GGA-PBEsol predicts that Sc3IrGaAl2Ge2 (Amm2) has a bulk elastic modulus of 115 GPa.
SevenNet-l3i5 (machine-learned potential) predicts that NbZr3Hf2N6 (P-62m) has a bulk elastic modulus of 273 GPa.
HSE predicts that Fe2PtPd (P4/mmm) has a bulk elastic modulus of 165 GPa.
PET-OMAD-S (machine-learned potential) predicts that LiCo2Ge (Fm-3m) has a bulk elastic modulus of 165 GPa.
PET-OMAD-S (machine-learned potential) gives CdMgO2 (I-42d) a bulk elastic modulus of 110 GPa.
GGA-PBEsol gives Ag2CdSiSe2Te2 (C2) a bulk elastic modulus of 49 GPa.
GGA-PBEsol gives PbThNa2SeS3 (Pm) a bulk elastic modulus of 39 GPa.
PET-MAD-S 1.6 (machine-learned potential) gives AlLaLi2Te4 (P2/m) a bulk elastic modulus of 35 GPa.
GGA-PBEsol predicts that Be2CdS3 (I-4m2) has a bulk elastic modulus of 83 GPa.
GGA-PBEsol gives Au4PtBa (Cmmm) a bulk elastic modulus of 118 GPa.
PET-MAD-S 1.6 (machine-learned potential) predicts that CuYLaGe (Amm2) has a bulk elastic modulus of 60 GPa.
GGA-PBEsol predicts that CdAg2GeTe2Se2 (C2) has a bulk elastic modulus of 47 GPa.